First-principles data

At the DFT (r2SCAN) level, Mg at the Σ13 (510)[001] symmetric tilt grain boundary in bcc Mo (substituting for Mo, 1.32 solute atoms per nm²) shows a shortest Mg-Mo distance of 3.00 Å, a Bader charge of the Mg solute of 1.56 e and an expansion normal to the boundary, relative to the clean one of 0.06 Å.